ωB97X-D3(BJ) run on protolytic elimination of HF from RuH₂F₃ + H₂ to form RuH₃F₂ in the gas phase finished: H-H distance (reacting bond in the second reactant) = 0.76 Å, H-H Mayer bond order (reacting bond in the second reactant) = 1.00
PBEsol ΔSCF on HSE06 geometries run on HfO₂ layer on the (0001) surface of GaN, N atom (bonded to 1 O at 1.48 Å and 3 Ga at 1.95 to 1.99 Å; 0.0 Å from the defect's centre; 0.9 Å into the GaN from the interface at the N face (000-1) of GaN) at an N dangling bond (backed by three Ga) (charge +1; 0.9 Å into the GaN from the interface at the N face (000-1) of GaN) in a stack (remark: atoms' shifts narrowly missed their lab check; one small model of the interface; the defect has rebonded away from its first site) finished: core-level N 1s binding-energy shift (relative to the mean line inside the GaN without the defect) = 1.62 eV, initial-state part of the N 1s shift (relative to the mean line inside the GaN without the defect) = 1.55 eV, final-state (screening) part of the N 1s shift (relative to the mean line inside the GaN without the defect) = 0.07 eV
rev-vdW-DF2 run on CCCH₂CH₂CH(O)CO/Ir(100) finished: net Bader charge on the adsorbate = -0.96 e, work function change on adsorption (one adsorbate per 1.19 nm²) = -0.68 eV, highest harmonic wavenumber of the adsorbate = 3005 cm-1
r²SCAN ΔSCF on r²SCAN+rVV10 geometries run on pristine W(110), Cl atom (bonded to Zr, and to 3 W of the surface) of intact adsorbed ZrCl4, surface concentration Γ = 0.88 nm⁻² (remark: not checked against measurements; partly dissociated, with a bond stretched by over 18%) finished: core-level Cl 2p3/2 binding-energy shift (relative to Cl bonded to Zr in gaseous ZrCl4, after adding the adsorbate-free surface's work function) = -1.41 eV, initial-state part of the Cl 2p3/2 shift (relative to Cl bonded to Zr in gaseous ZrCl4, after adding the adsorbate-free surface's work function) = 1.48 eV, final-state (screening) part of the Cl 2p3/2 shift (relative to Cl bonded to Zr in gaseous ZrCl4, after adding the adsorbate-free surface's work function) = -2.89 eV
r²SCAN+rVV10 run on Si-H/NH-terminated β-Si₃N₄(0001) at 6.0 and 6.0 nm⁻² respectively, etch step (*N)2(*NH)SiH + HCl(g) → (*N)2SiHCl···*NH2 (HCl adding across the Si-N back bond (to *NH)), lateral cell size: 1.50 nm² finished: highest occupied level of the slab (before the step, relative to vacuum) = -5.15 eV, lowest unoccupied level of the slab (before the step, relative to vacuum) = -0.64 eV
ωB97X-D3(BJ) run on gas-phase insertion Ti(CH3)2Cp2 + SiCl2 → Ti(SiCl2CH3)(CH3)Cp2 finished: Hirshfeld charge on the Ti in the product = 0.23 e, Hirshfeld charge on the Si in the product = 0.23 e
TASK on r²SCAN geometries run on ZnSe (F-43m) with In on 3.12% of the Zn sites (6.9×10²⁰ cm⁻³), periodic array of neutral dopants, at the undoped r2SCAN lattice, no spin-orbit coupling (remark: not checked against measurements; its carriers are neither clearly free nor bound) finished: theoretical gap between the doped cell's filled and empty bands (at the sampled k-points) = 0.087 eV
HSE run on a Ge vacancy near the interface of SiO2 on Si0.5Ge0.5(001) strained to Si, 2.0 Å into the Si0.5Ge0.5 from interface 2, at a site bonded to 1 Ge + 3 Si (remark: one site in one model; one charge is only metastable; the defect moves or rebonds away from this site; not converged with the cell's size; this method missed its lab check) finished: transition level above valence band of Si0.5Ge0.5 (+2/+1) = -0.60 eV, transition level below conduction band of Si0.5Ge0.5 (+2/+1) = 1.33 eV, transition level above valence band of amorphous SiO2 (+2/+1) = 4.08 eV, transition level below conduction band of amorphous SiO2 (+2/+1) = 3.39 eV
r²SCAN run on amorphous indium gallium zinc oxide with an atomic ratio of In:Ga:Zn = 1:1:4, O atom (bonded to 1 In and 3 Zn at 1.96 to 2.19 Å), melt-quench model no. 5, without defects (remark: such values missed their lab check; a learned potential made the glass) finished: quadrupole coupling C_Q of ¹⁷O = -1.95 MHz, field-gradient asymmetry η = 0.83
RPBE on rescaled PBEsol geometries run on Pt (space group Fm3̄m, #225), [011]-oriented step edge on the (100) face, obtained from the unreconstructed stepped (7 1̄ 1) surface with single-layer steps and 9.7 Å terraces (remark: the same calculation in r2SCAN+rVV10 missed its lab check; not converged with the slab's thickness or the k-mesh; the unreconstructed terrace may be unstable against steps) finished: step formation energy per period = -15 meV, step formation energy per length = -5.2 meV/Å
LAK on r²SCAN geometries run on Ga-Zn-O in the amorphous phase (Ga:Zn at. ratio 1:2), H atom (neighbours Ga at 1.57 Å (which has 3 O); nearest O at 2.80 and 2.81 Å) at interstitial H (charge -1; as H on metal; nearest metals Ga at 1.6 Å, Zn at 2.9 Å, Zn at 3.1 Å, Ga at 3.2 Å and Zn at 3.4 Å) (remark: such values missed their lab check, which had only other elements; a learned potential made the glass; usually not the lowest form at this charge) finished: quadrupole coupling C_Q of ²H = 0.076 MHz, field-gradient asymmetry η = 0.03
rev-vdW-DF2//r²SCAN+rVV10 run on In₀.₅Ga₀.₅As (110) surface, bare before adsorption, with 12.3 × 10¹⁴ Cl atoms/cm² adsorbed, removal of one surface atom as InCl(g), in-plane supercell area: 1.46 nm2 (remark: not checked against measurements; a rebuilt layer, which a real surface needn't reach; an upper bound; the alloy is an ordered stand-in) finished: removal energy (at the easiest site found, with any ligands taken from the surface) = 1.61 eV